Simulation summary

Calculations on Sc6SnS4 (Cmcm) with r2SCAN yield an elastic constant (C44) of 39.8 GPa, an elastic constant (C55) of 49.4 GPa and an elastic constant (C66) of 77.3 GPa.

Calculations on InPuCl4 (C2/c) with r²SCAN+rVV10 yield a volume of 30.4 Å³ per atom.

With r2SCAN, we obtain for Sc6RhSn2 (No. 189) an elastic constant (C11) of 121 GPa, an elastic constant (C12) of 57.2 GPa, an elastic constant (C13) of 65.9 GPa, an elastic constant (C33) of 91.6 GPa and an elastic constant (C44) of 53.7 GPa.

Calculations on CaMnC (No. 129) with r²SCAN+rVV10 yield an interband ε2 (3 eV) of 5.2 and an interband ε2 (5 eV) of 6.4.

Calculations on Ca4Pt (No. 221) with r2SCAN yield a volume of 36.2 Å³ per atom.

With r²SCAN+U+rVV10, we obtain for C4H6K2MoO11 (No. 4) an electron density of states mass of 19 m_e, an effective density of conduction states at 300 K of 2.1e+21 per cm³, a distance to the next conduction band of 0.00 eV, a hole mass of 44 m_e, a hole density of states mass of 21 m_e and an effective density of valence states at 300 K of 2.4e+21 per cm³.

Calculations on CuScF5 (C2/c) with r2SCAN yield a gap slope with pressure of -10.7 meV/GPa, a calculated gap slope with log volume of 0.94 eV, a calculated least direct gap slope with log volume of 0.88 eV, a log moment slope with log volume of 0.04 and a hydrostatic bulk modulus of 88.2 GPa.

With r²SCAN+U, we obtain for MgCr2(PO4)2 (No. 2) an energy above hull of 81 meV/atom and a density of 3.51 g/cm³.

With r2SCAN, we obtain for Ag7Se3S (Cm) a states at the Fermi level of 0.38 per eV per atom.

With r2SCAN, we obtain for Sc3HfZr2N6 (No. 12) a colour CIELAB (L*) of 82, a colour CIELAB (a*) of 11, a colour CIELAB (b*) of 82 and a colour CIELAB (C*) of 83.

Calculations on MnNi2Pt6 (No. 12) with r2SCAN yield a states at the Fermi level per eV per atom of its element (Mn 3d) of 0.28, a states at the Fermi level per eV per atom of its element (Ni 3d) of 0.84 and a states at the Fermi level per eV per atom of its element (Pt 5d) of 0.57.

Calculations on BaBiCuSe3 (No. 11) with r²SCAN+rVV10 yield a gap slope with pressure of 60.6 meV/GPa, a calculated gap slope with log volume of -2.74 eV, a calculated least direct gap slope with log volume of -2.93 eV and a hydrostatic bulk modulus of 45.3 GPa.

With r2SCAN, we obtain for La3Pt8Ge3 (No. 12) an elastic constant (C11) of 184 GPa, an elastic constant (C12) of 116 GPa, an elastic constant (C13) of 107 GPa, an elastic constant (C22) of 221 GPa, an elastic constant (C23) of 117 GPa and an elastic constant (C33) of 158 GPa.

Calculations on K4NpO2(SO4)2Cl (No. 13) with r²SCAN+U yield a field gradient Vzz (S) of 2.38 ×10²¹ V/m², a field gradient's asymmetry (S) of 0.74, a quadrupole coupling size (S) of 3.99 MHz, a highest NQR line (S) of 2.17 MHz, a field gradient Vzz (Cl) of -0.66 ×10²¹ V/m² and a field gradient's asymmetry (Cl) of 0.68.

With r²SCAN+rVV10, we obtain for ordered CdTe0.25S0.75 (No. 160) an elastic constant (C11) of 82.3 GPa, an elastic constant (C12) of 44.9 GPa, an elastic constant (C13) of 40.2 GPa, an elastic constant (C33) of 87.8 GPa, an elastic constant (C44) of 12.2 GPa and an elastic constant (C14) of 6.6 GPa.

Calculations on Zr3GeSi (No. 65) with r2SCAN yield a bulk modulus of 134 GPa.